First-principles data

With PBE, we obtain for the (10-10) surface of HfW5N6 (P-31m) (8.6 Å film) a work function of 4.10 eV.

Calculations on a (0001)-oriented Mo2P2O surface (R-3m, No. 166) (6.2 Å thin film) with LDA yield a work function of 5.05 eV.

With LDA, we obtain for the (001) surface of Mg3Ru2 (P4132) (3.5 Å film) a work function of 3.58 eV.

With vdW-DF-C09, we obtain for a (101)-oriented BaMn2P2 surface (I4/mmm, No. 139) (7.2 Å thin film) a work function of 3.67 eV.

With LDA, we obtain for a (11-20)-oriented TiMoN2 surface (P-6m2, No. 187) (4.3 Å thin film) a work function of 3.86 eV.

Calculations on a 2D form of Ta2SSe3 (Pm, No. 6) (2L) with PBE+D3(BJ) (remark: doubtful) yield a work function of 5.57 eV.

With PBE, we obtain for F substituting for S in a sheet of SnSSe (14.3% F) (remark: doubtful) a work function of 5.25 eV.

With PBEsol, we obtain for a 2D form of Mo3WSe2Te6 (remark: doubtful) a work function of 4.51 eV.

With LDA, we obtain for a (110)-oriented niobium arsenide surface (I4_1md, No. 109) (4.9 Å thin film) a work function of 4.91 eV.

With r2SCAN+D3(BJ), we obtain for a (001) thin film of copper (approximately 7 Å thick) a work function of 4.57 eV.

With PBEsol, we obtain for a (111) thin film of iron (approximately 10 Å thick) (remark: doubtful) a work function of 5.33 eV.

With PBE, we obtain for a (11-20)-oriented HfWN2 surface (P-6m2, No. 187) (5.9 Å thin film) a work function of 4.12 eV.